Relaxed structures from a DFT study of interstitial H in Zn4SeS3 (P-43m)

They can include metastable forms and reference structures, such as a clean host or a free molecule. Learned potentials proposed many of the starting structures, and made any amorphous part.

A periodic cell (HS36Se12Zn48, charge +1), relaxed in r2SCAN with forces of up to 0.15 eV/Å left:
97
Lattice="5.4591 10.9182 5.4591 5.4591 5.4591 -10.9182 -5.4591 10.9182 -5.4591" pbc="T T T"
Zn 1.408 17.779 -14.967
S 0.012 13.644 -13.637
S 2.727 16.371 -13.647
Zn 4.058 12.306 -12.318
Zn 1.401 14.983 -12.308
Zn 4.037 17.766 -12.311
Se 0.02 10.9 -10.908
Se 5.456 10.914 -10.917
S -2.678 13.622 -10.875
S 2.731 13.644 -10.919
Se 0.011 16.386 -10.907
S 2.72 19.112 -10.922
Se 5.447 21.853 -10.908
Zn 4.057 9.507 -9.529
Zn 1.415 12.312 -9.517
Zn -1.386 15.001 -9.501
Zn 4.05 14.976 -9.531
Zn 1.409 17.784 -9.509
Zn 6.853 17.751 -9.519
Zn 4.086 20.4 -9.537
S 2.759 5.464 -8.187
S 0.008 8.206 -8.185
S 5.461 8.189 -8.189
S 2.74 10.914 -8.186
S -0.02 13.625 -8.205
S 5.461 13.65 -8.201
S 2.73 16.373 -8.184
S 8.18 16.368 -8.181
S 5.474 19.09 -8.188
S 2.791 21.781 -8.162
Zn 6.846 9.521 -6.869
Zn -1.422 12.311 -6.857
Zn 4.087 12.308 -6.889
Zn 6.856 14.949 -6.872
Zn 1.332 14.983 -6.919
Zn 4.053 17.793 -6.881
Zn 9.522 17.761 -6.854
Zn 1.386 20.421 -6.87
Zn 6.869 20.422 -6.858
Zn 4.083 6.87 -6.844
Zn 1.414 9.531 -6.845
Zn 4.098 23.225 -6.844
S 2.732 8.186 -5.456
Se -5.448 10.922 -5.453
Se -0.017 10.909 -5.463
S 2.661 13.612 -5.51
S -2.738 13.651 -5.463
S 8.208 13.655 -5.46
Se 0.001 16.391 -5.457
S 2.725 19.107 -5.462
S 8.184 19.083 -5.452
Se 5.462 10.928 -5.448
Se 5.465 16.375 -5.449
Zn 3.569 15.365 -4.444
Zn 1.404 6.861 -4.051
Zn -1.414 9.507 -4.063
Zn 4.061 9.506 -4.07
Zn 7.016 12.192 -4.117
Zn -1.411 14.98 -4.074
Zn 9.554 14.976 -4.054
Zn 1.338 17.852 -4.055
Zn 4.057 20.441 -4.064
Zn 1.346 12.3 -4.04
Zn 6.865 17.787 -4.021
H 5.263 14.365 -3.485
S 2.711 10.906 -2.751
S 2.723 5.462 -2.724
S -0.008 8.182 -2.734
S 5.45 8.186 -2.731
S -0.026 13.646 -2.729
S 2.66 16.433 -2.692
S -0.03 19.146 -2.717
S 2.724 21.829 -2.733
S 5.697 13.478 -2.57
Zn 1.386 4.057 -1.406
Zn 4.044 6.863 -1.399
Zn 1.38 9.504 -1.405
Zn 3.946 12.245 -1.35
Zn 1.34 14.967 -1.387
Zn -1.402 17.772 -1.417
Zn 4.098 17.801 -1.393
Zn 1.407 20.445 -1.389
Zn 7.004 15.034 -1.292
S 2.721 8.194 -0.004
Se -0.004 10.914 -0.006
Se 5.464 10.927 -0.015
S 2.708 13.656 -0.009
Se 5.47 16.368 -0.006
S 2.729 19.094 -0.005
Zn 1.406 6.851 1.395
Zn 4.041 9.528 1.384
Zn 6.858 12.316 1.413
Zn 4.061 14.97 1.393
Zn 1.41 17.771 1.411
S 2.728 5.458 2.726
S 5.449 13.639 2.728
S 2.734 16.363 2.727

A periodic cell (HS36Se12Zn48, charge +1), relaxed in r2SCAN:
97
Lattice="5.4591 10.9182 5.4591 5.4591 5.4591 -10.9182 -5.4591 10.9182 -5.4591" pbc="T T T"
H 2.002 16.719 -14.281
S -0.003 13.645 -13.642
S 2.91 16.158 -13.454
Zn 4.076 23.263 -12.297
Zn 1.345 14.843 -12.188
Zn 4.135 17.884 -12.233
S 2.756 13.593 -10.867
Se 0 16.385 -10.926
S 2.719 19.133 -10.907
Zn 3.977 9.584 -9.534
Zn 1.367 12.295 -9.503
Zn -1.41 14.973 -9.538
Zn 4.066 14.979 -9.494
Zn 1.401 17.776 -9.51
Zn 4.066 20.465 -9.505
S 5.402 8.268 -8.165
S 2.702 10.939 -8.161
S 8.198 10.948 -8.177
S 5.467 13.649 -8.178
S -0.018 13.653 -8.197
S 2.719 16.374 -8.192
S 8.182 16.375 -8.193
S 5.45 19.107 -8.194
S 2.721 21.842 -8.186
S 8.186 21.833 -8.19
Zn 4.032 6.84 -6.864
Zn 1.378 9.515 -6.863
Zn -1.403 12.299 -6.894
Zn 1.383 14.973 -6.866
Zn 4.04 17.781 -6.866
Zn 1.385 20.437 -6.867
Zn 6.845 20.434 -6.87
Zn 4.038 23.231 -6.859
Zn 6.877 9.568 -6.849
Zn 4.06 12.334 -6.845
Zn 6.854 14.984 -6.848
S 2.723 8.192 -5.479
Se -5.454 10.918 -5.456
Se -0.015 10.931 -5.457
Se 5.455 10.931 -5.451
S -2.698 13.731 -5.525
S 2.714 13.653 -5.46
Se 0.001 16.39 -5.463
Se 5.442 16.382 -5.465
S 2.717 19.112 -5.466
S 8.179 19.108 -5.466
Se 5.449 21.834 -5.47
S 8.199 13.668 -5.443
Zn -4.466 12.832 -4.48
Zn 1.41 6.842 -4.098
Zn -1.296 9.401 -4.125
Zn 4.051 9.513 -4.075
Zn 1.405 12.318 -4.055
Zn 6.864 12.327 -4.052
Zn 4.049 14.976 -4.069
Zn 1.403 17.786 -4.056
Zn 6.829 17.787 -4.072
Zn 4.049 20.434 -4.078
Zn -1.39 15.025 -4.039
Zn 9.5 14.989 -4.021
S 2.753 5.486 -2.761
S 2.717 21.847 -2.752
S 0.031 8.139 -2.72
S 5.455 8.193 -2.742
S 2.721 10.912 -2.743
S 0.006 13.67 -2.735
S 5.45 13.65 -2.738
S 2.725 16.383 -2.738
S 8.163 16.39 -2.734
S 0.002 19.125 -2.726
S 5.443 19.116 -2.735
Zn 1.386 4.127 -1.489
Zn -1.397 6.823 -1.397
Zn 4.065 6.88 -1.397
Zn 1.401 9.515 -1.414
Zn 4.043 12.32 -1.42
Zn 1.411 15.003 -1.391
Zn 6.836 14.975 -1.407
Zn 4.052 17.772 -1.42
Zn 1.421 20.442 -1.429
Se 0.009 5.452 0.007
S 2.724 8.195 -0.001
Se 0.006 10.91 0.005
Se 5.443 10.923 -0.017
S 2.723 13.648 -0.007
S 8.176 13.656 -0.012
Se 0.008 16.392 0.008
Se 5.443 16.376 -0.011
S 2.723 19.107 -0.009
Zn 1.403 6.87 1.404
Zn 4.056 9.522 1.388
Zn 1.405 12.325 1.405
Zn 6.842 12.322 1.369
Zn 4.047 14.976 1.387
Zn 1.41 17.778 1.411
S 5.452 13.65 2.72
Zn 4.035 12.317 4.035

A periodic cell (HS18Se6Zn24, charge +1), relaxed in HSE06 with forces of up to 0.56 eV/Å left:
49
Lattice="-5.4591 -5.4591 5.4591 -5.4591 5.4591 5.4591 -5.4591 0 -10.9182" pbc="T T T"
Zn -6.87 -1.407 -9.485
Zn -6.996 1.34 -6.738
S -8.121 -2.684 -5.5
Se -5.439 0.016 -5.467
Se -10.94 -5.434 -5.435
Se -10.925 -0.006 -5.447
S -8.239 2.764 -5.412
Zn -9.012 -4.463 -4.454
Zn -6.798 -1.385 -4.033
Zn -9.531 1.384 -4.043
H -10.674 -3.433 -3.429
S -8.167 0 -2.738
S -2.708 -0.001 -2.713
S -10.897 2.741 -2.74
S -5.419 2.693 -2.713
S -11.148 -2.562 -2.553
Zn -6.799 -4.033 -1.382
Zn -4.041 -1.387 -1.386
Zn -12.266 1.41 -1.445
Zn -6.845 1.401 -1.384
Zn -9.522 4.04 -1.386
Zn -9.415 -1.339 -1.333
S -8.167 -2.742 0.002
Se -10.921 -0.001 0.005
Se -5.456 -0.005 0.002
S -8.182 2.729 0
Zn -9.486 -4.075 1.409
Zn -12.242 -1.468 1.421
Zn -6.861 -1.379 1.403
Zn -9.503 1.403 1.403
Zn -4.078 1.399 1.401
Zn -6.858 4.062 1.401
S -5.473 -2.718 2.722
S -8.187 0.004 2.733
S -2.752 -0.004 2.741
S -10.887 2.736 2.732
S -5.472 2.721 2.729
S -13.561 -0.051 2.772
Zn -6.864 -4.022 4.045
Zn -4.102 -1.403 4.045
Zn -4.109 4.048 4.049
Zn -9.515 -1.391 4.055
Zn -6.865 1.401 4.066
S -8.205 -2.734 5.464
Se -10.907 -0.007 5.467
S -8.174 2.742 5.471
Zn -7.002 -1.287 6.807
Zn -9.54 1.432 6.845
S -8.246 0.05 8.226

A periodic cell (HS18Se6Zn24, net moment 1 μB), relaxed in HSE06:
49
Lattice="-5.4591 -5.4591 5.4591 -5.4591 5.4591 5.4591 -5.4591 0 -10.9182" pbc="T T T"
Zn -6.842 1.37 -6.866
S -8.175 -2.739 -5.516
Se -5.462 -0.036 -5.453
S -8.173 2.712 -5.485
Zn -6.866 -1.437 -4.051
Zn -9.507 1.39 -4.083
Zn -12.289 4.059 -4.08
Zn -9.47 -4.047 -4.044
H -8.115 -2.861 -2.858
S -10.929 -2.739 -2.744
S -8.18 0.006 -2.74
S -2.708 -0.013 -2.748
S -10.908 2.709 -2.747
S -5.439 2.712 -2.743
Zn -6.864 -4.05 -1.442
Zn -9.501 -1.424 -1.418
Zn -4.024 -1.403 -1.403
Zn -12.298 1.37 -1.429
Zn -6.84 1.394 -1.409
Zn -9.525 4.03 -1.396
S -8.178 -2.746 0.006
Se -16.337 0.013 0.005
Se -10.897 -0.021 -0.021
Se -5.442 -0.013 -0.017
S -8.173 2.716 -0.008
Zn -9.512 -4.087 1.389
Zn -12.293 -1.431 1.373
Zn -6.837 -1.413 1.385
Zn -9.49 1.372 1.38
Zn -4.046 1.394 1.378
Zn -6.833 4.055 1.381
S -5.446 -2.75 2.71
S -13.629 -0.061 2.722
S -8.167 -0.021 2.718
S -2.712 -0.007 2.704
S -10.862 2.72 2.714
S -5.441 2.718 2.717
Zn -9.512 -1.404 4.049
Zn -4.053 -1.401 4.021
Zn -6.839 1.387 4.045
Zn -6.833 -4.078 4.051
S -8.174 -2.743 5.431
Se -10.922 0.006 5.426
Se -5.443 -0.019 5.441
S -8.161 2.716 5.45
Zn -6.856 -1.411 6.834
Zn -9.509 1.384 6.83
S -8.181 -0.014 8.166
Zn -9.509 -1.403 9.51

A periodic cell (HS18Se6Zn24, charge -1), relaxed in HSE06:
49
Lattice="-5.4591 -5.4591 5.4591 -5.4591 5.4591 5.4591 -5.4591 0 -10.9182" pbc="T T T"
Zn -6.828 1.336 -6.844
S -8.171 -2.741 -5.639
S -8.179 2.703 -5.504
Se -10.808 -5.381 -5.393
Se -5.531 -0.104 -5.386
Zn -4.068 1.324 -4.078
Zn -9.5 1.404 -4.085
Zn -12.244 4.086 -4.1
Zn -9.267 -3.873 -3.874
Zn -7.024 -1.63 -3.893
H -8.082 -2.833 -2.843
S -10.909 2.703 -2.757
S -10.973 -2.732 -2.716
S -8.203 0.043 -2.713
S -2.667 0 -2.735
S -5.421 2.695 -2.746
Zn -7.033 -3.903 -1.627
Zn -12.31 1.352 -1.48
Zn -9.517 -1.421 -1.416
Zn -3.969 -1.397 -1.4
Zn -6.837 1.406 -1.413
Zn -9.561 4.005 -1.345
S -8.225 -2.74 0.04
Se -10.924 -0.008 -0.004
Se -5.435 -0.023 -0.022
S -8.152 2.705 0.009
Zn -12.298 -1.469 1.378
Zn -6.848 -1.432 1.377
Zn -9.459 1.356 1.384
Zn -4.041 1.405 1.373
Zn -6.806 4.085 1.354
S -5.444 -2.757 2.679
S -13.655 -0.184 2.737
S -8.147 -0.034 2.726
S -2.706 0 2.677
S -10.749 2.715 2.728
S -5.437 2.735 2.709
Zn -4.051 -1.401 3.965
Zn -6.83 1.392 4.038
Zn -6.79 -4.087 4.074
Zn -9.539 -1.383 4.056
S -8.183 -2.741 5.413
Se -5.432 -0.029 5.429
Se -10.979 0.065 5.352
S -8.129 2.722 5.46
Zn -6.863 -1.429 6.825
Zn -9.526 1.365 6.784
S -8.203 -0.034 8.129
Zn -9.53 -1.375 9.532

A periodic cell (HS18Se6Zn24, net moment 1 μB), relaxed in HSE06 with forces of up to 0.11 eV/Å left:
49
Lattice="-5.4591 -5.4591 5.4591 -5.4591 5.4591 5.4591 -5.4591 0 -10.9182" pbc="T T T"
Zn -6.954 1.367 -6.78
S -8.114 -2.716 -5.535
Se -5.446 -0.002 -5.478
S -8.247 2.721 -5.403
Zn -9.252 -4.278 -4.258
Zn -6.84 -1.403 -4.072
Zn -12.304 4.056 -4.059
Zn -9.543 1.367 -4.036
H -10.254 -3.329 -3.28
S -5.456 -2.706 -2.713
S -8.184 -0.02 -2.731
S -2.709 -0.012 -2.734
S -10.905 2.728 -2.74
S -5.418 2.677 -2.726
S -11.263 -2.403 -2.404
Zn -6.848 -4.065 -1.414
Zn -4.044 -1.388 -1.395
Zn -12.284 1.382 -1.444
Zn -6.853 1.385 -1.4
Zn -9.507 4.045 -1.407
Zn -9.505 -1.318 -1.314
S -8.188 -2.74 -0.017
Se -5.456 -0.009 -0.002
S -8.177 2.721 -0.001
Se -10.923 0.058 0.065
Zn -9.491 -4.088 1.385
Zn -12.254 -1.476 1.39
Zn -6.876 -1.389 1.387
Zn -9.506 1.435 1.437
Zn -4.053 1.383 1.387
Zn -6.842 4.053 1.39
S -5.485 -2.708 2.72
S -13.549 -0.1 2.74
S -8.186 0.002 2.735
S -2.734 -0.012 2.723
S -5.457 2.7 2.707
Zn -4.065 -1.416 4.049
Zn -4.063 4.024 4.031
Zn -6.846 -4.058 4.055
Zn -9.519 -1.404 4.051
Zn -6.848 1.392 4.065
S -8.194 -2.739 5.447
Se -5.461 5.417 5.415
Se -10.913 -0.004 5.451
Se -5.464 -0.025 5.461
S -8.179 2.732 5.456
Zn -6.966 -1.321 6.833
Zn -9.557 1.439 6.841
S -8.26 0.059 8.187

A periodic cell (HS18Se6Zn24, charge +1), relaxed in DD-RSH-CAM with forces of up to 0.11 eV/Å left:
49
Lattice="-5.4591 -5.4591 5.4591 -5.4591 5.4591 5.4591 -5.4591 0 -10.9182" pbc="T T T"
Zn -6.871 -1.404 -9.485
Zn -6.998 1.343 -6.738
S -8.118 -2.671 -5.501
Se -5.438 0.02 -5.47
Se -10.944 -5.421 -5.423
Se -10.925 -0.008 -5.445
S -8.239 2.775 -5.413
Zn -9.002 -4.46 -4.452
Zn -6.793 -1.381 -4.034
Zn -9.529 1.386 -4.049
H -10.703 -3.454 -3.455
S -8.165 0.003 -2.743
S -2.704 -0.004 -2.712
S -10.892 2.747 -2.745
S -5.415 2.688 -2.71
S -11.143 -2.562 -2.554
Zn -6.795 -4.032 -1.38
Zn -4.04 -1.39 -1.386
Zn -12.262 1.419 -1.447
Zn -6.846 1.399 -1.383
Zn -9.521 4.043 -1.384
Zn -9.41 -1.343 -1.338
S -8.166 -2.745 0.004
Se -10.928 -0.008 -0.002
Se -5.457 -0.009 0
S -8.184 2.727 0
Zn -9.483 -4.079 1.41
Zn -12.24 -1.47 1.43
Zn -6.862 -1.38 1.402
Zn -9.505 1.395 1.397
Zn -4.08 1.397 1.4
Zn -6.859 4.061 1.399
S -5.475 -2.719 2.72
S -8.189 0.003 2.733
S -2.753 -0.002 2.74
S -10.883 2.733 2.729
S -5.475 2.719 2.729
S -13.557 -0.05 2.783
Zn -6.864 -4.022 4.046
Zn -4.104 -1.403 4.043
Zn -9.514 -1.392 4.058
Zn -6.864 1.397 4.068
Zn -4.123 4.053 4.053
S -8.205 -2.735 5.466
Se -10.904 -0.008 5.47
S -8.172 2.741 5.471
Zn -7.005 -1.285 6.811
Zn -9.538 1.432 6.847
S -8.248 0.052 8.238

A periodic cell (HS18Se6Zn24, net moment 1 μB), relaxed in DD-RSH-CAM:
49
Lattice="-5.4591 -5.4591 5.4591 -5.4591 5.4591 5.4591 -5.4591 0 -10.9182" pbc="T T T"
Zn -6.842 1.371 -6.867
S -8.174 -2.74 -5.509
Se -5.457 -0.03 -5.457
S -8.172 2.711 -5.484
Zn -9.48 -4.056 -4.055
Zn -6.858 -1.429 -4.058
Zn -9.506 1.389 -4.082
Zn -12.29 4.058 -4.079
H -8.116 -2.851 -2.849
S -10.925 -2.741 -2.746
S -8.179 0.002 -2.741
S -2.708 -0.012 -2.747
S -10.907 2.708 -2.747
S -5.44 2.713 -2.744
Zn -6.856 -4.058 -1.434
Zn -9.504 -1.421 -1.415
Zn -4.026 -1.404 -1.403
Zn -12.3 1.37 -1.428
Zn -6.84 1.393 -1.409
Zn -9.523 4.032 -1.397
S -8.178 -2.748 0.002
Se -16.343 0.006 -0.001
Se -10.899 -0.018 -0.019
Se -5.442 -0.013 -0.017
S -8.173 2.716 -0.008
Zn -9.51 -4.086 1.389
Zn -12.295 -1.429 1.374
Zn -6.838 -1.413 1.383
Zn -9.492 1.373 1.381
Zn -4.047 1.393 1.378
Zn -6.834 4.055 1.381
S -5.445 -2.749 2.71
S -13.63 -0.054 2.721
S -8.166 -0.021 2.718
S -2.713 -0.007 2.704
S -10.868 2.72 2.715
S -5.441 2.718 2.717
Zn -9.511 -1.404 4.047
Zn -4.052 -1.402 4.023
Zn -6.839 1.387 4.046
Zn -6.834 -4.076 4.05
S -8.175 -2.743 5.432
Se -10.918 0.002 5.429
Se -5.443 -0.02 5.442
S -8.161 2.717 5.45
Zn -6.854 -1.412 6.834
Zn -9.508 1.385 6.83
S -8.181 -0.015 8.165
Zn -9.508 -1.404 9.509

A periodic cell (HS18Se6Zn24, charge -1), relaxed in DD-RSH-CAM with forces of up to 0.10 eV/Å left:
49
Lattice="-5.4591 -5.4591 5.4591 -5.4591 5.4591 5.4591 -5.4591 0 -10.9182" pbc="T T T"
Zn -6.826 1.319 -6.836
S -8.174 -2.745 -5.647
Se -10.893 -0.029 -5.482
S -8.181 2.702 -5.514
Se -10.794 -5.364 -5.383
Se -5.538 -0.116 -5.37
Zn -4.072 1.312 -4.076
Zn -9.501 1.404 -4.093
Zn -12.236 4.099 -4.102
Zn -9.265 -3.88 -3.876
Zn -7.021 -1.635 -3.896
H -8.106 -2.813 -2.818
S -10.914 2.701 -2.763
S -10.985 -2.741 -2.718
S -2.66 -0.001 -2.729
S -8.197 0.053 -2.721
Zn -7.031 -3.903 -1.633
Zn -12.302 1.338 -1.477
Zn -14.991 -1.363 -1.381
Zn -9.502 -1.436 -1.434
Zn -3.969 -1.392 -1.389
Zn -6.831 1.407 -1.413
Zn -9.573 4.001 -1.336
Se -10.916 -0.024 -0.014
Se -5.44 -0.021 -0.017
S -8.145 2.708 0.012
S -8.224 -2.749 0.05
Zn -6.8 4.095 1.347
Zn -12.297 -1.469 1.37
Zn -6.847 -1.433 1.379
Zn -9.464 1.347 1.373
Zn -4.048 1.407 1.371
S -10.877 -2.761 2.712
S -5.441 -2.76 2.683
S -13.659 -0.195 2.742
S -8.144 -0.029 2.727
S -2.71 0.004 2.673
S -10.738 2.716 2.73
S -5.437 2.744 2.712
Zn -4.055 -1.394 3.969
Zn -6.823 1.392 4.042
Zn -6.783 -4.087 4.082
Zn -9.544 -1.373 4.054
Se -10.99 0.078 5.336
S -8.191 -2.738 5.407
S -8.12 2.722 5.468
Zn -6.864 -1.43 6.82
Zn -9.534 1.363 6.776
S -8.207 -0.031 8.121

A periodic cell (HS18Se6Zn24, net moment 1 μB), relaxed in DD-RSH-CAM with forces of up to 0.21 eV/Å left:
49
Lattice="-5.4591 -5.4591 5.4591 -5.4591 5.4591 5.4591 -5.4591 0 -10.9182" pbc="T T T"
Zn -6.955 1.363 -6.779
S -8.112 -2.714 -5.537
Se -5.444 -0.002 -5.478
S -8.249 2.72 -5.401
Zn -9.248 -4.283 -4.261
Zn -6.839 -1.403 -4.073
Zn -12.305 4.056 -4.06
Zn -9.544 1.364 -4.035
H -10.262 -3.312 -3.258
S -5.456 -2.704 -2.711
S -8.181 -0.021 -2.732
S -2.707 -0.013 -2.734
S -10.904 2.73 -2.74
S -5.415 2.675 -2.725
S -11.269 -2.399 -2.403
Zn -6.847 -4.065 -1.414
Zn -4.043 -1.387 -1.394
Zn -12.281 1.379 -1.446
Zn -6.854 1.385 -1.4
Zn -9.507 4.045 -1.406
Zn -9.504 -1.32 -1.316
S -8.187 -2.742 -0.017
Se -5.457 -0.009 -0.003
S -8.176 2.721 -0.001
Se -10.921 0.059 0.066
Zn -9.49 -4.09 1.384
Zn -12.25 -1.479 1.388
Zn -6.877 -1.388 1.386
Zn -9.505 1.437 1.439
Zn -4.054 1.381 1.386
Zn -6.84 4.053 1.389
S -5.488 -2.707 2.72
S -13.546 -0.103 2.742
S -8.186 0.002 2.736
S -2.735 -0.014 2.721
S -5.457 2.699 2.707
Zn -4.065 -1.416 4.047
Zn -4.062 4.023 4.03
Zn -6.846 -4.058 4.054
Zn -9.52 -1.404 4.052
Zn -6.847 1.392 4.066
S -8.195 -2.741 5.445
Se -10.913 -0.004 5.45
Se -5.463 5.417 5.414
Se -5.461 -0.026 5.458
S -8.178 2.732 5.456
Zn -6.969 -1.319 6.827
Zn -9.56 1.442 6.838
S -8.264 0.061 8.186

A periodic cell (HS18Se6Zn24, atomic moments summing to 0.6 μB), relaxed in r2SCAN with forces of up to 0.12 eV/Å left:
49
Lattice="-5.4591 -5.4591 5.4591 -5.4591 5.4591 5.4591 -5.4591 0 -10.9182" pbc="T T T"
Zn -6.892 1.369 -6.836
S -8.201 -2.747 -5.472
S -8.202 2.719 -5.452
Se -10.908 -5.449 -5.416
Se -5.483 -0.027 -5.435
Zn -9.536 1.402 -4.052
Zn -9.504 -4.04 -4.001
Zn -6.881 -1.433 -4.037
Zn -4.085 1.368 -4.025
S -10.984 -2.738 -2.709
S -8.195 0.013 -2.725
S -2.737 -0.016 -2.71
S -10.938 2.713 -2.716
S -5.469 2.712 -2.71
H -8.259 -2.864 -2.598
Zn -6.921 -4.031 -1.426
Zn -9.501 -1.441 -1.417
Zn -4.061 -1.411 -1.378
Zn -12.325 1.372 -1.391
Zn -6.871 1.392 -1.381
Zn -9.543 4.024 -1.371
Se -10.907 -0.037 -0.012
Se -5.474 -0.018 0.018
S -8.202 2.71 0.023
S -8.207 -2.739 0.069
Zn -12.306 -1.427 1.392
Zn -6.867 -1.401 1.441
Zn -1.409 -1.407 1.41
Zn -9.524 1.367 1.406
Zn -4.075 1.392 1.415
Zn -6.871 4.052 1.409
S -5.474 -2.752 2.748
S -13.665 -0.074 2.738
S -2.751 -0.023 2.74
S -10.896 2.718 2.74
S -5.477 2.718 2.744
S -8.205 -0.01 2.757
Zn -6.867 -4.082 4.088
Zn -9.548 -1.397 4.083
Zn -4.083 -1.412 4.071
Zn -6.874 1.393 4.077
Zn -4.087 4.056 4.082
Se -10.97 0.017 5.448
S -8.213 -2.743 5.465
Se -5.478 -0.013 5.478
S -8.204 2.715 5.484
Zn -6.899 -1.403 6.868
Zn -9.548 1.382 6.863
S -8.215 -0.01 8.208
